First-principles data

1. monoclinic Pt$_{4}$RhTa (C2/m): DFT-r2SCAN density of states at the Fermi energy including spin-orbit interaction 0.75 per eV per atom, cohesive energy E$_{c}$ including the spin-orbit interaction 6.07 eV/atom
2. LaIr4Ga (P6/mmm): DFT-r2SCAN density of states at the Fermi energy including spin-orbit interaction 0.72 per eV per atom
3. monoclinic Ag$_{2}$AuSr$_{8}$ (C2/m): DFT-r2SCAN density of states at the Fermi energy including spin-orbit interaction 0.89 per eV per atom
4. CuAu4Al2 (R-3m): DFT-r2SCAN density of states at the Fermi energy including spin-orbit interaction 0.24 per eV per atom
5. rhombohedral AgBPt (R$\bar{3}$m): DFT-r2SCAN density of states at the Fermi energy including spin-orbit interaction 0.10 per eV per atom
6. SnBi2As3 (I4/mmm): r²SCAN+rVV10 density of states at the Fermi energy including spin-orbit interaction 0.52 per eV per atom
7. tetragonal Bi$_{2}$NSr$_{4}$ (I4/mmm): r²SCAN+rVV10 density of states at the Fermi energy including spin-orbit interaction 0.54 per eV per atom
8. orthorhombic RuTa$_{3}$ (Immm): DFT-r2SCAN density of states at the Fermi energy including spin-orbit interaction 0.45 per eV per atom, cohesive energy E$_{c}$ including the spin-orbit interaction 7.45 eV/atom